Computed values

r²SCAN+D4 gives Sb2Te3 (space group C2/m) a density of 6.18 g/cm³ and an energy above competing phases of -32 meV/atom. In experiments on Sb2Te3 (R-3m), the density is 6.52 g/cm³.
r²SCAN+U predicts that SrV2O10As2 (space group P212121) has a density of 4.23 g/cm³ and an energy above competing phases of -15 meV/atom.
DFT (r2SCAN) predicts that TcYSi2 (space group Cmcm) has a density of 5.62 g/cm³, an energy above competing phases of 105 meV/atom, a cohesive energy of 5.60 eV/atom and a states at Fermi level of 0.55 per eV per atom.
r²SCAN+rVV10 gives Mg2SeS (space group R-3m) a density of 3.51 g/cm³ and a cohesive energy of 3.93 eV/atom.